Calculated properties

DFT (PBEsol) gives H_{i}^0 in monoclinic ordered In0.25Al0.75P (space group Cm, #8) (48-atom supercell) a calculated largest gap near E_F of 1.481 eV and a calculated E_gap (HOMO-LUMO) of 0.000 eV.
DFT (PBEsol) gives tetragonal Ni7GaP2 (space group I4/mmm, #139) a bulk modulus of 209 GPa.
hybrid DFT (HSE06) predicts that trigonal K3Ta2BiO9 (space group P-3m1, #164) has a calculated largest gap near E_F of 3.078 eV and a calculated E_gap (HOMO-LUMO) of 3.078 eV.
DFT (PBEsol) predicts that V_{S}^0 (site 2 of 3) in a sheet of ZrReS4 (relative to the pure elements, supercell of 36 atoms) has a defect formation energy of 2.87 eV.
DFT (r2SCAN) gives a neutral Te vacancy (site 2 of 2) in Y6Sb2AsTe3 (space group P-1) (36-atom cell) an average nearest-neighbor outward relaxation at the defect site of -0.032 Å and a largest atomic shift in the host crystal of 0.070 Å.
DFT (PBEsol) predicts that a (100)-oriented surface of tetragonal Na2TlNbO4 (space group I-42m, #121) (slab thickness = 11.8 Å) has an E_vac − E_VBM of 6.22 eV.
SevenNet-0 (machine-learned potential) predicts that orthorhombic Ge2N2S (space group Cmc21, #36) has a polycrystalline shear modulus in the Voigt-Reuss-Hill approximation of 38.93 GPa, a Hill-averaged Young's modulus of 96.78 GPa, a highest Γ-point phonon frequency of the simulation cell of 750.0 cm^-1, a Poisson's ratio (Voigt–Reuss–Hill average) of 0.243, a longitudinal wave velocity of the polycrystalline aggregate of 5.209 km/s and a polycrystalline transverse sound velocity of 3.035 km/s.
hybrid DFT (HSE06) gives B_{Si} in orthorhombic Cu2FeSiS4 (space group Pmn21, #31) (site fraction 1/4) (remark: doubtful) a calculated largest gap near E_F of 0.927 eV.
r²SCAN+SOC gives Ar_{i}^0 in tetragonal ScHfSb (space group P4/nmm, #129) (24-atom supercell) a DOS within ~0.4 eV of E_F of 0.661 states/eV per atom.
PET-MAD-S 1.6 (machine-learned potential) gives Y_{La} in hexagonal LaIr (space group P63/mmc, #194) (site fraction 1/16) a substitution energy of 0.08 eV.
HSEsol gives Al substituting for Ge in BaRh3Ge2 (space group P6/mmm) (1 in 12) a DOS within ~0.4 eV of E_F of 0.279 states/eV per atom.
MS-PBEl gives monoclinic ordered Zn0.5Cd0.5WSe4 (space group P2, #3) (remark: doubtful: it includes the strain energy of another functional's geometry) an E_form of -0.06 eV/atom.
DFT (r2SCAN) predicts that a (111)-oriented surface of fluorite neptunium(IV) oxide (slab thickness = 12.3 Å) has a total magnetic moment per atom of 1.00 μ_B/atom.
DFT (PBEsol) gives monoclinic ordered Ba0.5Ca0.5Mn2Bi2 (space group Pm, #6) (remark: not the ground state) a DOS within ~0.4 eV of E_F of 0.779 states/eV per atom, a degree of spin polarisation around E_F of -22.65 %, a polycrystalline shear modulus in the Voigt-Reuss-Hill approximation of 23.47 GPa, a Hill-averaged Young's modulus of 59.79 GPa, a highest Γ-point phonon frequency of the simulation cell of 222.4 cm^-1 and a maximum local spin moment of 3.618 μB.
DFT (r2SCAN) gives V_{Na}^0 (4-fold site) in Na2MgAlF7 weberite (44-atom supercell) an average nearest-neighbor outward relaxation at the defect site of 0.190 Å and a largest atomic shift in the host crystal of 0.204 Å.
DFT (r2SCAN) predicts that V_{Cl}^0 (site 1 of 3) in a sheet of AgCoCl3 (20-atom supercell) (remark: not the ground state) has a height difference Δz between the highest and lowest atoms of 7.763 Å, an average nearest-neighbor outward relaxation at the defect site of 1.055 Å and a largest atomic shift in the host crystal of 1.058 Å.
DFT (r2SCAN) predicts that V_{Sr}^0 in tetragonal Ba2SrIn (space group P4mm, #99) (relative to the pure elements, supercell of 32 atoms) has a defect formation energy of 1.65 eV.
PBE0-1/3 predicts that rhombohedral ordered Hf0.75Zr0.25Se2 (space group R-3m, #166) (remark: doubtful: it includes the strain energy of another functional's geometry) has an alloy formation enthalpy from the R-3m parent compounds ZrSe2 and HfSe2 of 0.467 meV/atom.
DFT (r2SCAN) gives Fe_{Sc} in 2H-ScCuO2 (site fraction 1/8) a total magnetic moment per cell of 5 μB and a maximum local spin moment of 4.040 μB.
PET-MAD-S 1.6 (machine-learned potential) predicts that Ge substituting for Ga (5-fold site) in LaIrPtGa2 (space group Cmme) (1 in 12) has a substitution energy of -0.24 eV.
DFT (r2SCAN) predicts that N_{C} (site 1 of 3) in rhombohedral Zr4NbC5 (space group R-3m, #166) (x_N = 5%) has a DOS within ~0.4 eV of E_F of 0.213 states/eV per atom.
rev-vdW-DF2 gives V_{Nb}^0 (next to 4 C) in trigonal Nb3AlC2N2 (space group P3m1, #156) (relative to the pure elements, supercell of 32 atoms) (remark: doubtful: it includes the strain energy of another functional's geometry) a defect formation energy of 3.62 eV.
HSE06+D3 gives a freestanding sheet of rhombohedral lutetium oxybromide (space group R-3m, #166) (1-layer-thick film) an average nearest-neighbor distance of 2.452 Å, a height difference Δz between the highest and lowest atoms of 6.600 Å and a lattice constant a of 3.752 Å.
DFT (PBEsol) predicts that BaCa2Mg (space group P4/mmm) (remark: without LO-TO splitting) has a top zone-centre optical mode of 186 cm^-1.